First-principles data

formula  symmetry  case  functional  result
Sc3Fe7B2  R-3m, No. 166  -  r2SCAN+DMFT at 600 K with a fixed double counting, paramagnetic, from the conductivity under 0.5 eV  plasma energy ħω_p from σ1(ω) below 0.5 eV in dynamical mean-field theory 4.43 eV
In3AsP2  Cc  -  r2SCAN+rVV10  theoretical density 5.06 g cm⁻³; E_compound − E_competing phases 2 meV per atom; E_coh 3.37 eV per atom
CaV3O8  P-1, No. 2  -  r2SCAN+U  average volume per atom 12.6 A^3/atom
double perovskite strontium aluminum niobate  -  no spin  r²SCAN  theoretical density 5.50 g cm⁻³; E_coh 6.36 eV per atom
aluminum monotelluride  P63/mmc, No. 194  -  PBEsol, with HSE06's band energies  percentage of hole resistivity due to acoustic phonon scattering (rounded to the nearest 5%) 10 %; hole momentum relaxation time 41 fs; μp ∥ c (uniaxial crystal) 380 cm² V⁻¹ s⁻¹; hole mobility μh along the most favorable axis, calculated with full matrix elements 380 cm² V⁻¹ s⁻¹; p-type Seebeck coefficient magnitude predicted by that model for 10¹⁸ carriers/cm³ 370 μV K⁻¹; density of states effective mass m*d of holes from HSE06 bands 0.54 mₑ
ScZnIn  P63mc, No. 186  -  r²SCAN  theoretical density 6.21 g cm⁻³; E_compound − E_competing phases -42 meV per atom; total density of states (TDOS) at EF 0.18 per eV per atom
Lu6CoBi2  P-62m  -  GGA-PBEsol  magnetization M 0.00 μB/atom
Rb2Nb3Cl9  C2/m, No. 12  -  HSE  calculated minimum direct band gap 1.59 eV
bismuth oxytelluride  I4/mmm, No. 139  -  r²SCAN  calculated minimum direct band gap 1.42 eV
SrTi2Bi2O  P4/mmm  -  GGA-PBEsol  magnetization M 0.00 μB/atom
gadolinium indate  P63cm, No. 185  temperature: 400  r²SCAN  4-phonon to total scattering rate ratio for heat-carrying modes (phonon BTE, r2SCAN, 400 K) 4.6 %; phonon MFP at 50% of cumulative κL at 400 K from the Boltzmann transport equation with r2SCAN 97.6 nm
Cr3GaC2  P63/mmc, No. 194  -  r²SCAN  maximum magnetic moment on an individual atom 1.85 Bohr magnetons; magnetic polarization J 0.41 T; absolute DOS spin polarization at EF 13 %; ferromagnetic stabilization energy relative to the lowest competing magnetic order -36 meV per magnetic atom